With ωB97M-V/SMD//B3LYP-D4, we obtain for the aqueous cleavage of the Si-O bond of Si(GeH3)3-OH (a cluster model of SiGe) by HF (3 further explicit waters, etchant at 1 mol/L, associative path) (remark: this method missed its lab check; in ωB97M-V/SMD it lies below a neighboring minimum, so is no barrier from that side) a G(TS1) − ΣG(isolated reactants) at 25 °C (Si–F bond formation and 2 H transfers) of 56.6 kJ mol⁻¹.